Calculated properties

PET-OMat-S (machine-learned potential) gives the (100) face of CoPt2Ni intermetallic (I4/mmm) (7.5 Å film) a surface formation energy of 2.12 J/m².
HISS gives AsHf2NiP(10-10) surface (P63/mmc) (9.8 Å film) (remark: doubtful: it includes the strain energy of another functional's geometry) a surface formation energy of 2.12 J/m².
BEEF-vdW predicts that the (100) face of LaRhNiAl2 intermetallic (P4/nmm) (4.3 Å film) (remark: doubtful: it includes the strain energy of another functional's geometry) has a surface formation energy of 1.25 J/m².
PBEsol predicts that La6PSb5(010) surface (C2/m) (13.5 Å film) has a surface formation energy of 1.00 J/m².
PET-MAD-S 1.6 (machine-learned potential) predicts that the (001) face of ZrNb2Mo2 intermetallic (Cmcm) (4.7 Å film) has a surface formation energy of 2.26 J/m².
PET-OMAD-S (machine-learned potential) gives the (11-20) face of HfMoN2 (hafnium molybdenum nitride) (P-6m2) (4.4 Å film) a surface formation energy of 2.29 J/m².
r2SCAN predicts that the (100) surface of Zr3Se2 (I4/mmm) (3.7 Å film) has a surface formation energy of 1.64 J/m².
HISS gives the (100) face of YTi2Ga2 intermetallic (I4/mmm) (8.0 Å film) (remark: doubtful: it includes the strain energy of another functional's geometry) a surface formation energy of 1.64 J/m².
PBEsol gives the (010) face of TiNb2Mo3 intermetallic (Cmm2) (6.8 Å film) a surface formation energy of 2.73 J/m².
PBEsol gives the (110) face of Ca2AuGa intermetallic (P4/mmm) (7.6 Å film) a surface formation energy of 0.79 J/m².
r2SCAN+SOC gives the (11-20) face of SrTiSn3 intermetallic (P63/mmc) (13.8 Å film) (remark: doubtful: it includes the strain energy of another functional's geometry) a surface formation energy of 0.97 J/m².
PBEsol predicts that the (010) face of ThZrTiO6 (thorium zirconium titanium oxide) (Cm) (7.8 Å film) has a surface formation energy of 0.97 J/m².
HSE06 gives the (010) surface of LaY2ScO6 (Cm) (3.7 Å film) a surface formation energy of 0.94 J/m².
HSE06 gives the (010) face of InBiS2 (indium bismuth sulfide) (P21/m) (11.1 Å film) (remark: doubtful: it includes the strain energy of another functional's geometry) a surface formation energy of 0.21 J/m².
r2SCAN gives the (110) face of CsKAgSb (cesium potassium silver antimonide) (Ama2) (5.1 Å film) a surface formation energy of 0.34 J/m².
r2SCAN gives BInN2(110) surface (I-42d) (6.3 Å film) a surface formation energy of 1.24 J/m².
HSE06 gives the (100) face of SrAuZn2Sn intermetallic (I4mm) (4.4 Å film) (remark: doubtful: it includes the strain energy of another functional's geometry) a surface formation energy of 0.76 J/m².
vdW-DF-C09 gives the (001) face of PtCu3Zn intermetallic (C2/m) (16.5 Å film) a surface formation energy of 2.09 J/m².
PBEsol predicts that the (110) face of Sc3Ru2Ni intermetallic (P4/mmm) (4.5 Å film) has a surface formation energy of 1.90 J/m².
r2SCAN+rVV10 gives the (100) face of VCoGe (vanadium cobalt germanide) (Pnma) (14.9 Å film) a surface formation energy of 2.50 J/m².
LAK gives the (110) face of BaAu2Si (barium gold silicide) (I41/amd) (5.6 Å film) (remark: doubtful: it includes the strain energy of another functional's geometry) a surface formation energy of 0.52 J/m².
HSE06 gives the (001) face of Ta3Ga2N (tantalum gallium nitride) (P4132) (3.5 Å film) (remark: doubtful: it includes the strain energy of another functional's geometry) a surface formation energy of 2.55 J/m².
MS0 gives Mg2STe4Zn3(11-20) surface (R3m) (8.6 Å film) (remark: doubtful: it includes the strain energy of another functional's geometry) a surface formation energy of 0.32 J/m².
PBEsol gives the (001) face of Hf3CoGe2 (hafnium cobalt germanide) (Pnma) (10.3 Å film) a surface formation energy of 1.95 J/m².